First-principles data

Formula; Space group; Case; Theory; Lowest zone-centre optic mode frequency (negative when imaginary) [cm^-1]
monoclinic Sc-Au compound Sc5Au; C2/m; -; PET-MAD-S 1.6 (machine-learned potential); 62.77
monoclinic Zn-Ag-Au compound Zn8AgAu; P2/m; lattice parameters set to Ni8AgAu values; SevenNet-l3i5 (machine-learned potential); 47.90
tetragonal Nb-In compound Nb5In; P4/mmm; (001) plane strained biaxially by +3.6%; DFT (PBEsol); 90.06
Y2ZnSi2; Immm; -; hybrid DFT (HSE06); 88.95